Calculated properties

| Formula | System | Theory | Remark | Thermodynamic transition level ε(+1/0) relative to the Si valence band maximum [eV] | Separation of the Si conduction-band bottom from the +1/0 charge-state transition level, E_CBM − ε [eV] | +1/0 trap level above the valence band edge of amorphous SiO2 [eV] | Conduction band minimum of amorphous SiO2 minus the (+1/0) charge transition level [eV] | Thermodynamic transition level ε(0/-1) relative to the Si valence band maximum [eV] | Separation of the Si conduction-band bottom from the 0/-1 charge-state transition level, E_CBM − ε [eV] |
|---|---|---|---|---|---|---|---|---|---|
| interstitial N near the interface of SiO2 on Si(001) (model 2) | 1.3 Å into the Si from interface 1, bonded to 3 Si at charge +1, bonded to 3 Si at charge -1 | HSE | one site in one model; a metastable level; includes a wider rearrangement of the stack; the defect moves or rebonds away from this site; this method missed its lab check | 0.84 | 0.28 | 4.61 | 2.87 | 0.81 | 0.32 |